N vacancy with added O near the interface of SiO2 on the polar faces of GaN, 1.3 Å into the GaN from its (0001) gallium-face interface with SiO<sub>2</sub> (interface 1)
functional: HISS
remark: one site in one model; the defect moves or rebonds away from this site; not checked against measurements
binding energy E<sub>b</sub> referenced to an isolated O atom, positive for a bound state, with the defect charge unchanged at +1: 7.14 eV

N vacancy with added O near the interface of pseudomorphic Al0.25Ga0.75N on GaN(0001), 1.6 Å into the GaN from its (0001) gallium-face interface with Al<sub>0.25</sub>Ga<sub>0.75</sub>N (interface 1)
functional: HSE06
remark: one site in one model; not checked against measurements
binding energy E<sub>b</sub> referenced to an isolated O atom, positive for a bound state, with the defect charge unchanged at +1: 7.86 eV
energy cost of removing the bound O as a free atom with the Fermi energy at the valence band edge E<sub>v</sub> of GaN: 6.95 eV
O removal energy referenced to the free atom at E<sub>F</sub> = (E<sub>c</sub> + E<sub>v</sub>)/2 of GaN (positive if bound): 7.86 eV
energy cost of removing the bound O as a free atom with E<sub>F</sub> at the conduction band edge of GaN: 7.67 eV

Si dangling bond (backed by one Ge, one O and one Si) with added O near the interface of HfO2/SiO2 on Si0.75Ge0.25(001) strained to Si, 0.6 Å into the Si<sub>0.75</sub>Ge<sub>0.25</sub> from interface 1, its upper (001) face against SiO<sub>2</sub>
functional: HISS
remark: one site in one model; the site was built around H, so may be tight; a lower structure may be missing; the passivant also bonds to other atoms; the defect moves or rebonds away from this site; not checked against measurements
binding energy E<sub>b</sub> referenced to an isolated O atom, positive for a bound state, with the defect charge unchanged at +1: 6.11 eV
energy cost of removing the bound O as a free atom with the Fermi energy at the valence band edge E<sub>v</sub> of Si<sub>0.75</sub>Ge<sub>0.25</sub>: 6.11 eV